Simulation summary

- AgPb2Cl6 (P4_2/mnm, No. 136): r2SCAN+rVV10 hyperbolic window width 0.28 eV, mean interband ε″ (800–2500 nm) 2.8
- CdV2O6 (C2/m): r²SCAN G-modulus 28.9 GPa, Young modulus 69.5 GPa, Poisson's ratio (μ) 0.20, volumetric mass density 4.20 g/cm3, hydrostatic bulk modulus 21.9 GPa, universal anisotropy index A^U 4.9 [measured: density = 4280 kg/m³]